DFT results

HSE06 hybrid DFT gives rhombohedral ordered Cd$_{0.5}$Hg$_{0.5}$Se$_{0.5}$Te$_{0.5}$ [No. 160] (under biaxial strain of +3% in the (0001) plane, other dimensions fixed) a calculated minimum vertical band gap of 0.182 eV, a total energy per atom referenced to zero strain of 17.43 meV atom⁻¹ and a mean in-plane stress σ$_{∥}$ (positive = tensile) of 2.693 GPa.
DFT (PBEsol) gives monoclinic potassium thallium indium bromide K$_{2}$Tl$_{3}$InBr$_{6}$ [No. 5] (+1.5% (001) biaxial strain) a calculated minimum vertical band gap of 2.357 eV.
evGW@r²SCAN gives trigonal scandium indium nitride Sc$_{2}$InN$_{3}$ [No. 164] (-2.4% (0001) biaxial strain) a calculated minimum vertical band gap of 3.520 eV.
HSE06 hybrid DFT gives tetragonal As1 Cl5 Fr2 [No. 107] (+0.75% (001) biaxial strain) a calculated minimum vertical band gap of 4.374 eV.
DFT (PBEsol) gives monoclinic Be3 Se1 Te3 Zn1 [No. 6] (-1% (100) biaxial strain) a calculated minimum vertical band gap of 1.360 eV.
DFT (PBEsol) predicts that Pb3S2Se [Immm] (remark: doubtful: the gap is so narrow that the bands may be crossed or inverted) has a calculated minimum vertical band gap of 0.101 eV.
DFT-LDA predicts that PbF4 [I4/mmm] has a calculated minimum vertical band gap of 1.915 eV.
TASK gives monoclinic strontium calcium cadmium selenide SrCa$_{4}$CdSe$_{6}$ [No. 12] a calculated minimum vertical band gap of 3.407 eV.
HSE06 hybrid DFT predicts that rhombohedral rubidium lanthanum bromide Rb$_{3}$LaBr$_{6}$ [No. 148] has a calculated minimum vertical band gap of 5.760 eV.
LDA+SOC predicts that cubic ordered Ba$_{0.25}$Sr$_{0.75}$O [No. 221] (-2% (001) biaxial strain) has a calculated minimum vertical band gap of 1.750 eV.
r2SCAN meta-GGA predicts that trigonal Ge1 Si4 Sn1 [No. 156] (4 GPa) has a calculated minimum vertical band gap of 0.636 eV.
r²SCAN-L predicts that orthorhombic francium cesium platinum hydride Fr$_{3}$CsPt$_{2}$H$_{4}$ [No. 38] (+1.5% (100) biaxial strain) has a calculated minimum vertical band gap of 1.494 eV.
DFT (PBEsol) gives tetragonal sodium lithium indium iodide Na$_{2}$LiInI$_{4}$ [No. 139] a calculated minimum vertical band gap of 1.355 eV.
RS-DDH gives monoclinic magnesium vanadium oxide MgV$_{2}$O$_{6}$ [No. 12] a calculated minimum vertical band gap of 5.216 eV.
HSEsol predicts that rhombohedral sodium platinum iodide Na$_{2}$PtI$_{6}$ [No. 148] (uniaxial strain ε = -1.5% along [11$\bar{2}$0]) has a calculated minimum vertical band gap of 2.016 eV.
evGW0@r²SCAN gives CaAg2GeS4 [I222] a calculated minimum vertical band gap of 1.926 eV.